First-principles data

crystal	symmetry	method	result
C20H20N6NiO10	P-1	r2SCAN+rVV10	elastic constant (C44) 5.1 GPa; elastic constant (C55) 13.3 GPa; elastic constant (C66) 9.4 GPa; elastic constant (C14) -4.0 GPa; elastic constant (C15) 7.1 GPa; elastic constant (C16) -3.2 GPa
MgCo2P	Pnma	r²SCAN	quadrupole coupling size (Co) 61.8 MHz; highest NQR line (Co) 13.0 MHz; field gradient Vzz (P) -1.61 ×10²¹ V/m²; field gradient's asymmetry (P) 0.94
Na7In3Se8	P-1	r2SCAN+rVV10	elastic constant (C44) 18.5 GPa; elastic constant (C55) 13.8 GPa; elastic constant (C66) 11.9 GPa; elastic constant (C14) -3.8 GPa; elastic constant (C15) -1.4 GPa; elastic constant (C16) -1.0 GPa
Sr2Mg2Ga	C2/c	r²SCAN	theoretical band gap 0.0 eV
Ca2CdSb2	Pnma	r2SCAN+rVV10	mean electron effective mass 0.33 m_e
InGa2N3	Cmc21	r2SCAN shifted to the HSE06 gap	theoretical onset above band gap 0.02 eV; onset of direct absorption at 10 per μm 3.23 eV; direct absorption at 589 nm 0.00 per μm; efficiency of an ideal solar cell 0.5 μm thick by direct absorption 18.5 %
SrCo2Ga9	P6/mmm	r²SCAN	mean Bader basin volume (Sr) 20.2 Å³; mean Bader basin volume (Co) 13.4 Å³; mean Bader basin volume (Ga) 17.6 Å³
C16H14CdN4O2Se2	P21/c	HSE06	theoretical least direct gap 3.51 eV; theoretical band gap with spin-orbit coupling 3.40 eV